Simulation summary

[DFT (PBEsol)] CaInAs (P4/nmm) (remark: without LO-TO splitting): highest optical phonon frequency at Γ = 215 1/cm
[PET-MAD-S 1.6 (machine-learned potential)] Ta6Ru7 (R-3m) (remark: without LO-TO splitting): highest optical phonon frequency at Γ = 327 1/cm
[DFT (PBEsol)] CuYZn (#189) (remark: without LO-TO splitting): highest optical phonon frequency at Γ = 194 1/cm
[PET-OMAD-S (machine-learned potential)] AgCuLa2 (#123) (remark: without LO-TO splitting): highest optical phonon frequency at Γ = 115 1/cm
[DFT (PBEsol)] Y4ScSe4 (I4/m) (remark: without LO-TO splitting): highest optical phonon frequency at Γ = 247 1/cm
[MACE-MPA-0 (machine-learned potential)] LuO6ScY2 (#187) (remark: without LO-TO splitting): highest optical phonon frequency at Γ = 638 1/cm
[DFT (PBEsol)] MoRhCo2 (P3m1) (remark: without LO-TO splitting): highest optical phonon frequency at Γ = 264 1/cm
[DFT (PBEsol)] CaPtSn (P-62m) (remark: without LO-TO splitting): highest optical phonon frequency at Γ = 214 1/cm
[DFT (PBEsol)] LuMoO6Ra2 (#225) (remark: without LO-TO splitting): highest optical phonon frequency at Γ = 748 1/cm
[DFT (PBEsol)] FePd2Cu (P4/mmm) (remark: without LO-TO splitting): highest optical phonon frequency at Γ = 256 1/cm
[PET-OMat-S (machine-learned potential)] Co2SnZr2 (#127) (remark: without LO-TO splitting): highest optical phonon frequency at Γ = 221 1/cm
[DFT (PBEsol)] Au2Nb (#63) (remark: without LO-TO splitting): highest optical phonon frequency at Γ = 202 1/cm
[DFT (r2SCAN)] KRhTe2 (#160) (remark: without LO-TO splitting): highest optical phonon frequency at Γ = 195 1/cm
[DFT (PBEsol)] Cd2Hg3S3Se2 (#44) (remark: without LO-TO splitting): highest optical phonon frequency at Γ = 264 1/cm
[EAM (force field)] PdPt2Ti2 (#127) (remark: without LO-TO splitting): highest optical phonon frequency at Γ = 284 1/cm
[PET-OMat-S (machine-learned potential)] Ge2SbTe4 (#12) (remark: without LO-TO splitting): highest optical phonon frequency at Γ = 181 1/cm
[PET-MAD-S 1.6+D3(BJ) (machine-learned potential)] Mo2SSe2Te (#12) (remark: without LO-TO splitting): highest optical phonon frequency at Γ = 384 1/cm
[MACE-MPA-0 (machine-learned potential)] Ag2In3 (#12) (remark: without LO-TO splitting): highest optical phonon frequency at Γ = 120 1/cm
[DFT (PBEsol)] Al5Co2NiRu2 (#166) (remark: without LO-TO splitting): highest optical phonon frequency at Γ = 380 1/cm
[PET-OMat-S (machine-learned potential)] Pt4Sc5Sn (#123) (remark: without LO-TO splitting): highest optical phonon frequency at Γ = 267 1/cm
[DFT (PBEsol)] CuIrO4 (#109) (remark: without LO-TO splitting): highest optical phonon frequency at Γ = 767 1/cm
[PET-OMat-S (machine-learned potential)] AsMnNb (#189) (remark: not the ground state; without LO-TO splitting): highest optical phonon frequency at Γ = 286 1/cm
[PET-MAD-S 1.6 (machine-learned potential)] Ca4MgSr (#123) (remark: without LO-TO splitting): highest optical phonon frequency at Γ = 184 1/cm
[PET-OMat-S (machine-learned potential)] Cl6CsHgIn (#149) (remark: without LO-TO splitting): highest optical phonon frequency at Γ = 246 1/cm